At the r2SCAN+rVV10 level, hexagonal Pt₂InSb (No. 187) shows a shear modulus G of 47 GPa and a Young's modulus of 126 GPa.
At the DFT (r2SCAN) level, TiMo₂AlC₂ MAX phase shows a shear modulus G of 139 GPa and a Young's modulus of 348 GPa.
According to DFT (r2SCAN), Zn5Te4Se (I-4) has a shear modulus G of 26 GPa and a Young's modulus of 67 GPa.
According to DFT (r2SCAN), monoclinic Ca₂RuO₄ (No. 14) has a shear modulus G of 44 GPa and a Young's modulus of 119 GPa.
At the DFT (r2SCAN) level, orthorhombic Li₂CuO₂ (No. 71) shows a shear modulus G of 50 GPa and a Young's modulus of 129 GPa.
According to r2SCAN+rVV10, orthorhombic RbHg₂In₄ (No. 65) has a shear modulus G of 10 GPa and a Young's modulus of 28 GPa.
According to DFT (PBEsol), Pt3In7 (Im-3m) has a shear modulus G of 49 GPa and a Young's modulus of 127 GPa.
According to DFT (r2SCAN), BaMgTe2 (Pnma) has a shear modulus G of 17 GPa and a Young's modulus of 42 GPa.